- yttrium-doped zinc blende ZnO, 12.5% of cation sites, with vacancy compensation on 6.25% of cation sites, zero stress, one Zn$_{39}$Y$_6$O$_{48}$ special quasirandom structure (SQS): HSE06 on r2SCAN+rVV10 geometries (remark: not checked against measurements) valence band edge relative to the wurtzite VBM, with levels aligned at the anions -0.25 eV, ΔCBM vs. wurtzite, anion alignment -0.08 eV
- silicon and cerium co-doped o-HfO$_2$ (Pbcn), dopant contents 6.25% Si and 6.25% Ce of cation sites, zero stress, one Hf$_{28}$Si$_2$Ce$_2$O$_{64}$ special quasirandom structure (SQS): DFT (r2SCAN) (remark: not checked against measurements) smallest of the three pseudocubic lattice parameters 4.928 angstrom, b$_{pc}$ (a$_{pc}$ ≤ b$_{pc}$ ≤ c$_{pc}$) 5.169 angstrom, pseudocubic long-axis length 5.672 angstrom
- orthorhombic TiSi$_2$ (Cmcm), Si-site Os ($\mathrm{Os_{Si}}$), most favorable crystallographically distinct site, rich conditions limited only by the pure elements or spontaneous vacancies, no other intermetallics or compounds included: DFT (r2SCAN) (remark: not checked against measurements) solution energy of Os under Ti-rich conditions, relative to bulk Os -0.20 eV, solution energy of Os under Si-rich conditions, relative to bulk Os 0.51 eV
- gaseous Ge(hmds), name: (bis(trimethylsilyl)amido)germanium: G0W0@ωB97X-D3(BJ)//ωB97X-D3(BJ) (remark: not checked against measurements) electron binding energy of occupied level 13, numbered downward from the highest with degenerate levels taken together 14.5 eV, electron binding energy of occupied level 14, numbered downward from the highest with degenerate levels taken together 15.0 eV, electron binding energy of occupied level 15, numbered downward from the highest with degenerate levels taken together 16.0 eV, electron binding energy of occupied level 16, numbered downward from the highest with degenerate levels taken together 16.3 eV, electron binding energy of occupied level 17, numbered downward from the highest with degenerate levels taken together 16.3 eV, electron binding energy of occupied level 18, numbered downward from the highest with degenerate levels taken together 22.0 eV
- SiH3CH3 adsorbed on Si-terminated NiSi2(111) precovered with 15.6 Ni per nm², 1.15 nm² cell: rev-vdW-DF2 (remark: this method missed its lab check on clean surfaces) adsorption energy E$_{ads}$ (negative = bound) -1.62 eV
- a-Ta$_3$N$_5$, reaction Ta-N + H2 → Ta-H + H-N of one molecule with one Ta-N bond, single 2.2 Å bond chosen for low E$_{TS}$, 6 N around the attacked Ta and 4 Ta around the leaving N, whose other bonds make 96°, 98° and 160° with this one: rev-vdW-DF2 on r2SCAN+rVV10 geometries (remark: not checked against measurements; a learned potential made the glass; the search is unsure in glasses with a metal) reactant complex energy with respect to the isolated molecule and the empty glass 0.57 eV
- N_O + H near the interface of amorphous Al$_2$O$_3$ on amorphous InGaZnO$_4$, 0.6 Å into the a-InGaZnO$_4$ from interface 2: hybrid DFT (HSE06) (remark: one site in one model; the passivant doesn't stay bonded at the defect) integrated spin density in charge state +2 0.00 μ_B
- gas-phase dissociative ionization e⁻ + SnCl3(hfac) → SnCl2(hfac) + Cl⁺ + 2 e⁻, hfac: hexafluoroacetylacetonato: B2GP-PLYP-D3(BJ)//ωB97X-D3(BJ) (remark: not checked against measurements) minimum energy thermochemically required for the reaction at 0 K 16.24 eV
- amorphous InGaZnO_x (In/Ga/Zn molar ratio 1/3/6), Ga atom (neighbours O at 1.83, 1.83, 1.85 and 1.93 Å; nearest metal Ga at 3.01 Å; 2.48 Å from the defect) at interstitial H (charge +1; as a hydroxyl; nearest metals Ga at 2.4 Å, Ga at 2.5 Å, Zn at 2.8 Å, In at 3.4 Å and Zn at 3.5 Å): DFT (r2SCAN) (remark: such values missed their lab check; a learned potential made the glass) C_Q (e²qQ/h) of ⁷¹Ga 19.1 MHz, quadrupole asymmetry parameter η 0.56
- the Σ9 (7 7 10)/(-1 -1 14)[1-10] asymmetric tilt grain boundary in bcc Ta: r2SCAN + Landauer transport (remark: this method missed its lab check; may include another fault beside the boundary; may depend on the cell's size; may not be converged) areal resistance 1.26 fΩ m², average reflection probability R for electrons incident from the (7 7 10) grain 68.3 %, average reflection probability R for electrons incident from the (-1 -1 14) grain 69.2 %, ballistic Landauer conductance per unit area 0.5446 ×10¹⁵ S/m²
- amorphous InZnO_x (In/Zn = 5/1), O atom (bonded to 2 In and 1 Zn; 2.89 Å from the defect) at an O vacancy holding one H (charge -1; as H on metal; the missing O was bonded to 3 In; nearest metals In at 1.8 Å, In at 2.1 Å, In at 2.4 Å, In at 3.4 Å and In at 3.6 Å): HSE06 on r2SCAN geometries (remark: such values missed their lab check; a learned potential made the glass; it may ionize in a larger cell; metals trap two of the electrons, and in HSE06 such forms are almost never as stable as charge +1) NQCC C_Q for ¹⁷O 5.09 MHz
- Si(100)-(2×1), with one NH2 and one H on each dimer, and every NH2 on the same side of the row, recoil ejection of H from the surface, kick along the outward normal to the H atom, which has 1 H-Si bond to the surface and lies 0.89 Å below the highest atom, 1.18 nm² cell at 0 K: r2SCAN molecular dynamics (remark: this method missed its lab check on differences between elements' cohesive energies; from the kinematics of one elastic head-on hit from behind, so not a sputtering threshold) minimum He ion energy needed to transfer the threshold recoil energy 5.58 eV, minimum Ne ion energy needed to transfer the threshold recoil energy 19.8 eV, minimum Ar ion energy needed to transfer the threshold recoil energy 37.4 eV, minimum Kr ion energy needed to transfer the threshold recoil energy 76.4 eV, minimum Xe ion energy needed to transfer the threshold recoil energy 119 eV, threshold incident electron energy E$_{th}$ for knock-on ejection 1.65 keV